Calculated properties

Task: estimate the revTPSS result for Au2PbSe4 in I4_1/a, tetragonal.
Answer: calculated electronic band gap 0.00 eV

Q: What does DFT-PBEsol give for N4Nb2TaTi in R3m, rhombohedral?
A: The calculated electronic band gap is 0.00 eV.

Task: estimate the GFN1-xTB (tight binding) result for β-N4Si3.
Answer: calculated electronic band gap 4.86 eV
As measured, N4Si3 (amorphous) has a band gap of 5.0 eV (approximate value).

Q: What does DFT-PBE give for a sheet of Sc2Te3 (+2% uniaxial strain along a shortest lattice vector)?
A: The calculated electronic band gap is 0.60 eV.